We ran PBE on WTiCN (#160) (at 12 GPa) and found that its V/N is 10 Å³/atom.
We ran r²SCAN+rVV10 on ScTaPd2Ga2 (Pmc21) (remark: doubtful: it includes the strain energy of another functional's geometry) and found that its E$_f$ is -0.6 eV per atom.